DFT results

Q: What does r²SCAN+D3(BJ) give for TiMoReS₆ (Cm, monoclinic) (ε = +3.6% along [100], all other strain components zero)?
A: The N(E) within ~0.2 eV of EF is 0.168 states/eV per atom, the elastic strain energy is 3.978 meV/atom and the uniaxial stress (tension positive) is 2.055 GPa.

Q: What does hybrid DFT (HSE06) give for BaCrO₄ (I4₁/a, tetragonal) (at 5 GPa)?
A: The lattice constant a is 5.223 Å, the c is 12.94 Å, the ρ_calc is 4.767 g cm⁻³, the average nearest-neighbor distance is 1.804 Å, the shortest Ba–X distance (X in the first shell) is 2.704 Å and the longest center-to-vertex distance in the Ba coordination polyhedron is 2.737 Å.
In the lab, BaCrO4 (Pnma) at ambient pressure shows a density of 4.5 g/cm³ (288 K, printed as specific gravity).

Task: estimate the hybrid DFT (HSE06) result for NaYO2 (P63/mmc) (at 10 GPa).
Answer: calculated smallest direct gap 6.087 eV

Task: estimate the HSE03 result for Pd₈AgAu (P2/m, monoclinic).
Answer: N(E) within ~0.2 eV of EF 1.251 states/eV per atom

Q: What does DFT (r2SCAN) give for SnTe (P6₃/mmc, hexagonal) (initialized in the wurtzite phase)?
A: The calculated smallest direct gap is 0.531 eV.
Experiment gives SnTe (Fm-3m) a band gap of 0.3 eV (0 K).

Q: What does PBEsol+D3(BJ) give for LuBiO₃ (R3c, rhombohedral)?
A: The volume per atom is 14.6 Å³/atom.

Q: What does SCAN give for W₃CrO₁₂ (I4mm, tetragonal) (remark: doubtful: it includes the strain energy of another functional's geometry)?
A: The E_form is -2.02 eV atom⁻¹.

Task: estimate the SevenNet-0 (machine-learned potential) result for HfCuGa₂ (Cmcm, orthorhombic).
Answer: VRH shear modulus G 26.86 GPa, Hill Young's modulus EH 74.98 GPa, Poisson's ratio (Hill) 0.396, polycrystalline longitudinal sound velocity 3.954 km/s, polycrystalline transverse sound velocity 1.643 km/s and Debye temperature from elastic constants 220.0 K

Q: What does GW (G0W0@HSE06) give for SOI2 (P21/m)?
A: The calculated smallest direct gap is 2.417 eV.

Q: What does PET-OMat-S (machine-learned potential) give for Ni5GeAs (P4/mmm)?
A: The volume per atom is 12.2 Å³/atom.

Q: What does DFT (r2SCAN) give for CsKBi₃ (Fmmm, orthorhombic)?
A: The ρ_calc is 5.747 g cm⁻³, the average nearest-neighbor distance is 3.330 Å, the lattice constant a is 9.116 Å, the b lattice parameter is 11.35 Å, the c is 17.85 Å and the average nearest-neighbor distance at the 2-coordinate Bi site is 2.974 Å.

Task: estimate the v2-sregTM result for Ta8CoPd3 (P4/mmm).
Answer: N(E) within ~0.4 eV of EF 0.845 states/eV per atom